DFT results

Task: estimate the r²SCAN result for TiW (Pmmn).
Answer: C11 279 GPa, C12 148 GPa, C13 140 GPa, C22 308 GPa, C23 135 GPa and C33 307 GPa

Q: What does HSE06 give for Li4RaBi2 (R-3m)?
A: The calculated energy band gap is 0.8 eV.

Task: estimate the r2SCAN + SOC result for ZrMnSi (P4/nmm).
Answer: magnetic anisotropy energy density 1.27 MJ/m³ and MCA energy 0.39 meV per magnetic atom

Task: estimate the r²SCAN result for SrYIn (I4/mmm).
Answer: minimum yttrium–indium bond distance d$_{min}$ 3.16 angstrom and minimum strontium–indium bond distance d$_{min}$ 3.36 angstrom